DFT results

crystal, symmetry, system, theory, remark, result
GeTe2, Pbcn, +4.5% shear strain between [100] and [001], r2SCAN, -, lowest ω_opt(Γ) (< 0 if imaginary) -28.54 1/cm
As4Ba3Mg2, "C2/m, No. 12", pressure: 4.5 GPa, r2SCAN, -, maximum first-shell bond length around barium 3.542 Å; volume change -8.407 %
ordered CsLiSe0.5Te0.5, "P4mm, No. 99", -, PET-MAD-S 1.6 (machine-learned potential), -, bulk elastic modulus 19 GPa
Rb2NaAgTiS4, C222, -, MACE-MPA-0+D3(BJ) (machine-learned potential), -, bulk elastic modulus 23 GPa
Pb3S3Te2Zn2, "R3m, No. 160", at the lattice parameters of Pb3Cd2S3Te2, HSE03+SOC, "doubtful: the cells may differ in a second way, such as a distortion that only some of them made, so their differences needn't come from the stated change", calculated minimum vertical band gap 0.377 eV
ordered CdSe0.6Te0.4, "R3m, No. 160", +1.5% [0001] uniaxial strain, HSE06, -, mean transverse normal strain -0.430 %
Cl3GeNa, "R3c, No. 161", under biaxial strain of +1.5% in the (0001) plane, HSE06, -, calculated bandgap 4.9 eV
AgGaSe4Zn2, "I-42m, No. 121", "uniaxial [110] strain of +2.4%, laterally clamped", PBEsol, -, elastic strain energy 4.148 meV atom⁻¹; stress along the uniaxial loading direction (positive for tension) 2.338 GPa
STe, "P1, No. 1", under biaxial strain of -1% in the (001) plane, optPBE-vdW, -, calculated bandgap 0.9 eV
AgLaTe, "P4/nmm, No. 129", -, r2SCAN, -, lowest ω_opt(Γ) (< 0 if imaginary) 34.67 1/cm
NbMo2In9, Fmmm, -, r2SCAN, -, atomic volume 20 Å³/atom
AgF6NaPt, "P312, No. 149", -, rev-vdW-DF2, -, calculated bandgap 1.7 eV